We ran rev-vdW-DF2 on the reaction Mo(cyclo[C(CHCH3)CHCHCHCHCH])(PhEt)* → Mo(PhEt)* + cyclo[C(CHCH3)CHCHCHCHCH]* on Mo(111) (PhEt: ethylbenzene) (remark: the barrier may be too low, as DFT didn't follow the whole path) and found that its Mo-C bond length in the transition state (breaking bond) is 2.95 Å, its magnitude of the TS imaginary frequency with the slab atoms held fixed is 38 1/cm, its net QTAIM charge on the adsorbate in the transition state is -1.84 e and its ΔZPE‡ (forward) is -0.01 eV.